Calculated properties

## LiNbO3-type ZnGeO3 in R3c, +2% biaxial strain in the (10-10) plane, other dimensions held
DFT (PBE) results
m$_{e}$*: 0.18 m_e